HSE06 hybrid DFT predicts that Pd at the Ru position (Pd_Ru) in Ru₂Co (No. 164) (substitution level 1/18) (remark: doubtful) has a substitution energy of 0.07 eV. PET-OMAD-S (machine-learned potential) gives Br at the Te position (Br_Te) (next to 1 Pd, 2 Pt and 1 Se) in PtPdTe₂Se₂ (No. 7) (substitution level 1/8) a substitution energy of 0.19 eV.